Computed values

Q: What does DFT-r2SCAN give for La4AgIn3 [P4/mmm]?
A: The ħω_p (intraband, unscreened) is 3.25 eV, the energy of the lowest plasmon mode is 11.41 eV, the plasmonic quality factor −ε$_{1}$/ε$_{2}$ at 633 nm is 0.16, the solar absorptance α$_{s}$ (opaque) is 40 %, the daylight transmittance of a 10 nm film is 24 % and the hyperbolic bandwidth is 0.00 eV.

Q: What does DFT-r2SCAN give for Pd3S [Cmcm]?
A: The ħω_p (intraband, unscreened) is 2.83 eV, the minimum unscreened plasma energy over polarizations is 2.21 eV, the energy of the lowest plasmon mode is 17.17 eV, the plasmonic quality factor −ε$_{1}$/ε$_{2}$ at 633 nm is 0.46, the solar absorptance α$_{s}$ (opaque) is 45 % and the daylight transmittance of a 10 nm film is 40 %.

Task: estimate the DFT-r2SCAN result for Rh$_{2}$SbSr$_{2}$ [C2/c, #15].
Answer: ħω_p (intraband, unscreened) 1.86 eV, minimum unscreened plasma energy over polarizations 1.31 eV, energy of the lowest plasmon mode 11.02 eV, plasmonic quality factor −ε$_{1}$/ε$_{2}$ at 633 nm 0.06, solar absorptance α$_{s}$ (opaque) 48 % and daylight transmittance of a 10 nm film 33 %

Task: estimate the DFT-r2SCAN result for B$_{4}$Ir$_{2}$La$_{2}$Rh$_{3}$ [Fmmm, #69].
Answer: ħω_p (intraband, unscreened) 2.73 eV, minimum unscreened plasma energy over polarizations 2.03 eV, energy of the lowest plasmon mode 13.22 eV, solar absorptance α$_{s}$ (opaque) 48 %, daylight transmittance of a 10 nm film 27 % and hyperbolic bandwidth 0.00 eV

Q: What does DFT-r2SCAN give for Cu$_{2}$Pt$_{3}$Ti [Cmmm, #65]?
A: The ħω_p (intraband, unscreened) is 4.55 eV, the minimum unscreened plasma energy over polarizations is 3.98 eV, the solar absorptance α$_{s}$ (opaque) is 40 %, the daylight transmittance of a 10 nm film is 12 %, the hyperbolic bandwidth is 0.00 eV and the mean imaginary part of the interband dielectric function from 800 to 2500 nm is 31.

Q: What does DFT-r2SCAN give for Au$_{6}$Ca$_{2}$Zn$_{9}$ [P6/mmm, #191]?
A: The ħω_p (intraband, unscreened) is 5.72 eV, the minimum unscreened plasma energy over polarizations is 4.81 eV, the energy of the lowest plasmon mode is 8.40 eV, the plasmonic quality factor −ε$_{1}$/ε$_{2}$ at 633 nm is 1.4, the solar absorptance α$_{s}$ (opaque) is 24 % and the daylight transmittance of a 10 nm film is 36 %.

Q: What does DFT-r2SCAN give for AlGa$_{4}$Rh$_{5}$ [P4/mmm, #123]?
A: The ħω_p (intraband, unscreened) is 4.84 eV, the minimum unscreened plasma energy over polarizations is 4.53 eV, the energy of the lowest plasmon mode is 19.50 eV, the solar absorptance α$_{s}$ (opaque) is 48 %, the daylight transmittance of a 10 nm film is 29 % and the hyperbolic bandwidth is 0.00 eV.

Task: estimate the DFT-r2SCAN result for Al$_{3}$IrLa$_{3}$Si$_{2}$ [P-62m, #189].
Answer: ħω_p (intraband, unscreened) 2.55 eV, minimum unscreened plasma energy over polarizations 2.27 eV, energy of the lowest plasmon mode 14.06 eV, solar absorptance α$_{s}$ (opaque) 49 %, daylight transmittance of a 10 nm film 19 % and hyperbolic bandwidth 0.03 eV

Q: What does DFT-r2SCAN give for BaBiC$_{2}$O$_{6}$ [C2/c, #15]?
A: The ħω_p (intraband, unscreened) is 2.41 eV, the minimum unscreened plasma energy over polarizations is 0.18 eV, the energy of the lowest plasmon mode is 2.50 eV, the optical transparency window width ΔE above the plasmon is 1.28 eV, the solar absorptance α$_{s}$ (opaque) is 67 % and the daylight transmittance of a 10 nm film is 99 %.

Q: What does DFT-r2SCAN give for Co1 Dy2 Ga8 [No. 123]?
A: The ħω_p (intraband, unscreened) is 5.14 eV, the minimum unscreened plasma energy over polarizations is 3.32 eV, the energy of the lowest plasmon mode is 14.77 eV, the plasmonic quality factor −ε$_{1}$/ε$_{2}$ at 633 nm is 0.13, the solar absorptance α$_{s}$ (opaque) is 36 % and the daylight transmittance of a 10 nm film is 15 %.

Task: estimate the DFT-r2SCAN result for Ga$_{2}$InPd$_{8}$ [Immm, #71].
Answer: ħω_p (intraband, unscreened) 4.96 eV, minimum unscreened plasma energy over polarizations 4.68 eV, plasmonic quality factor −ε$_{1}$/ε$_{2}$ at 633 nm 0.29, solar absorptance α$_{s}$ (opaque) 35 %, daylight transmittance of a 10 nm film 22 % and hyperbolic bandwidth 0.00 eV

Task: estimate the r2SCAN+rVV10 result for Bi$_{4}$Pd$_{2}$Sr$_{3}$ [C2/m, #12].
Answer: ħω_p (intraband, unscreened) 1.54 eV, minimum unscreened plasma energy over polarizations 0.77 eV, energy of the lowest plasmon mode 11.01 eV, solar absorptance α$_{s}$ (opaque) 54 %, daylight transmittance of a 10 nm film 25 % and hyperbolic bandwidth 0.00 eV

Task: estimate the DFT-r2SCAN result for B$_{6}$NbTi$_{2}$V$_{2}$ [Cmmm, #65].
Answer: ħω_p (intraband, unscreened) 3.22 eV, minimum unscreened plasma energy over polarizations 2.70 eV, energy of the lowest plasmon mode 22.61 eV, solar absorptance α$_{s}$ (opaque) 44 %, daylight transmittance of a 10 nm film 23 % and hyperbolic bandwidth 0.00 eV

Task: estimate the DFT-r2SCAN result for Nb4WRh [P2/m].
Answer: ħω_p (intraband, unscreened) 4.08 eV, minimum unscreened plasma energy over polarizations 3.77 eV, energy of the lowest plasmon mode 12.26 eV, plasmonic quality factor −ε$_{1}$/ε$_{2}$ at 633 nm 0.43, solar absorptance α$_{s}$ (opaque) 32 % and daylight transmittance of a 10 nm film 16 %

Q: What does DFT-r2SCAN give for Hf$_{4}$S [P2/c, #13]?
A: The ħω_p (intraband, unscreened) is 2.62 eV, the minimum unscreened plasma energy over polarizations is 2.38 eV, the energy of the lowest plasmon mode is 17.04 eV, the solar absorptance α$_{s}$ (opaque) is 47 %, the daylight transmittance of a 10 nm film is 20 % and the hyperbolic bandwidth is 0.00 eV.

Task: estimate the DFT-r2SCAN result for PdPtIn [P21/m].
Answer: ħω_p (intraband, unscreened) 6.46 eV, minimum unscreened plasma energy over polarizations 6.08 eV, plasmonic quality factor −ε$_{1}$/ε$_{2}$ at 633 nm 0.45, solar absorptance α$_{s}$ (opaque) 35 %, daylight transmittance of a 10 nm film 33 % and hyperbolic bandwidth 0.00 eV

Q: What does DFT-r2SCAN give for V4MnGa [P4/mmm]?
A: The ħω_p (intraband, unscreened) is 2.29 eV, the minimum unscreened plasma energy over polarizations is 1.34 eV, the energy of the lowest plasmon mode is 17.98 eV, the solar absorptance α$_{s}$ (opaque) is 44 %, the daylight transmittance of a 10 nm film is 16 % and the hyperbolic bandwidth is 0.00 eV.

Q: What does DFT-r2SCAN give for Au$_{2}$GaMg$_{4}$ [R-3m, #166]?
A: The ħω_p (intraband, unscreened) is 6.35 eV, the minimum unscreened plasma energy over polarizations is 5.60 eV, the energy of the lowest plasmon mode is 11.02 eV, the plasmonic quality factor −ε$_{1}$/ε$_{2}$ at 633 nm is 1.2, the solar absorptance α$_{s}$ (opaque) is 21 % and the daylight transmittance of a 10 nm film is 20 %.

Task: estimate the DFT-r2SCAN result for L12 FePd3 [Pm-3m].
Answer: ħω_p (intraband, unscreened) 5.63 eV, plasmonic quality factor −ε$_{1}$/ε$_{2}$ at 633 nm 0.38, solar absorptance α$_{s}$ (opaque) 32 %, daylight transmittance of a 10 nm film 16 % and mean imaginary part of the interband dielectric function from 800 to 2500 nm 41

Task: estimate the DFT-r2SCAN result for CaGa$_{2}$N$_{2}$Sr [P4mm, #99].
Answer: ħω_p (intraband, unscreened) 3.67 eV, minimum unscreened plasma energy over polarizations 1.94 eV, energy of the lowest plasmon mode 12.44 eV, onset of interband transitions 0.68 eV, solar absorptance α$_{s}$ (opaque) 57 % and daylight transmittance of a 10 nm film 59 %

Q: What does DFT-r2SCAN give for Ca$_{2}$Pt$_{3}$Sr$_{2}$ [R-3m, #166]?
A: The ħω_p (intraband, unscreened) is 2.38 eV, the energy of the lowest plasmon mode is 10.34 eV, the solar absorptance α$_{s}$ (opaque) is 46 %, the daylight transmittance of a 10 nm film is 27 %, the hyperbolic bandwidth is 0.00 eV and the mean imaginary part of the interband dielectric function from 800 to 2500 nm is 29.

Task: estimate the r2SCAN+rVV10 result for Bi$_{2}$La$_{4}$O [I4/mmm, #139].
Answer: ħω_p (intraband, unscreened) 2.76 eV, minimum unscreened plasma energy over polarizations 2.05 eV, energy of the lowest plasmon mode 8.92 eV, solar absorptance α$_{s}$ (opaque) 57 %, daylight transmittance of a 10 nm film 43 % and hyperbolic bandwidth 0.00 eV

Q: What does DFT-r2SCAN give for Pt$_{2}$RhSn [P4/mmm, #123]?
A: The ħω_p (intraband, unscreened) is 3.34 eV, the minimum unscreened plasma energy over polarizations is 3.20 eV, the plasmonic quality factor −ε$_{1}$/ε$_{2}$ at 633 nm is 0.09, the solar absorptance α$_{s}$ (opaque) is 39 %, the daylight transmittance of a 10 nm film is 14 % and the mean imaginary part of the interband dielectric function from 800 to 2500 nm is 31.

Q: What does DFT-r2SCAN give for GaYb$_{2}$ [Pnma, #62]?
A: The ħω_p (intraband, unscreened) is 1.58 eV, the minimum unscreened plasma energy over polarizations is 1.34 eV, the energy of the lowest plasmon mode is 12.28 eV, the solar absorptance α$_{s}$ (opaque) is 44 %, the daylight transmittance of a 10 nm film is 24 % and the hyperbolic bandwidth is 0.00 eV.